First-principles data

W2Sn2Te5Se3 (Pm)
functional: optB88-vdW
formation energy per atom: -0.1 eV per atom

Ti3NbV2Bi2 (I4mm)
functional: r²SCAN
average volume per atom: 18 Å^3/atom

SrYScTe4 (P2/m), +0.8% biaxial strain in the (001) plane
functional: HSE06
minimum optical phonon frequency ω_min at the Γ point (imaginary modes negative): 47.80 cm^-1

MgCuZnCdSe4 (I-4), at 4 GPa
functional: r²SCAN
minimum optical phonon frequency ω_min at the Γ point (imaginary modes negative): 53.17 cm^-1